DFT results

LAK run on HfCrNO (R3m) (remark: doubtful: it includes the strain energy of another functional's geometry) finished: formation energy = -1.53 eV/atom
revPBE run on potassium hexachloroniobate(V) (KNbCl6) (P21) (remark: doubtful: it includes the strain energy of another functional's geometry) finished: formation energy = -1.43 eV/atom